{"formula": "HfMgN2", "sg": "I-42d", "xc": "PET-OMat-S (machine-learned potential)", "cell volume per atom [Å^3/atom]": 14.3}
{"formula": "CdInScSe4", "sg": "P222", "xc": "LDA", "cell volume per atom [Å^3/atom]": 27.2}
{"formula": "ordered Sn0.25Si0.25Ge0.5", "sg": "P3m1", "case": "(11-20) surface plane, 8.2-Å-thick slab passivated with hydrogen", "xc": "WC", "valence band maximum below the vacuum level [eV]": 4.59}
{"formula": "La3YO4I4", "sg": "I4mm", "xc": "MACE-MPA-0+D3(BJ) (machine-learned potential)", "cell volume per atom [Å^3/atom]": 25.0}
{"formula": "HfTiSi2", "sg": "P21/m", "case": "(010) surface, 3.7 Å film", "xc": "SevenNet-0 (machine-learned potential)", "E_surf [J/m2]": 1.91}
{"formula": "ZnSnCTe", "sg": "R3m", "case": "(11-20) surface, 7.6 Å film", "xc": "PBEsol", "nearest-neighbor distance averaged over all atoms [angstrom]": 2.171, "z_max − z_min of the slab's atomic positions [angstrom]": 6.934, "minimum atomic pair distance r_min [angstrom]": 1.946}
{"formula": "Cu2GeTe3", "sg": "Imm2", "case": "(100) surface plane, 6.4 Å slab", "xc": "r2SCAN", "average DOS within approximately ±0.2 eV of the Fermi level [states/eV per atom]": 0.740}
{"formula": "BInPSb", "sg": "R3m", "case": "neutral In-site vacancy (V_{In}), 28-atom simulation cell, with respect to the elemental phases", "xc": "r2SCAN", "formation enthalpy [eV]": 2.62}
{"formula": "AlGaO4Zn", "sg": "Imma", "xc": "PBE+D3(BJ)", "remark": "doubtful: it includes the strain energy of another functional's geometry", "ΔHf [eV atom⁻¹]": -2.24}
{"formula": "NiAu", "sg": "C2/m", "case": "(001) surface, 8.6 Å film", "xc": "CHGNet 0.3.0 (machine-learned potential)", "E_surf [J/m2]": 0.82}
{"formula": "ordered Mg0.5Zn0.5O", "sg": "P-4m2", "xc": "PBEsol", "cell volume per atom [Å^3/atom]": 11.8}
{"formula": "As3Ca2Rb5", "sg": "I4/mmm", "xc": "PBEsol0", "computed Eg [eV]": 1.02}